crystal & case & functional & remark & ¹¹⁵In NMR quadrupolar coupling parameter C_Q [MHz] \\
\hline
amorphous InGaZnO4 & In atom (bonded to 5 O and 1 H; to 6 O without the defect; 2.16 Å from the defect) at an O vacancy holding one H (charge +1; as H on metal; the missing O was bonded to 1 In, 1 Ga and 1 Zn; nearest metals Zn at 1.9 Å, Ga at 2.0 Å, In at 2.2 Å, Ga at 2.6 Å and Ga at 2.9 Å) & LAK on r²SCAN geometries & such values missed their lab check, which had only other elements; a learned potential made the glass & 298 \\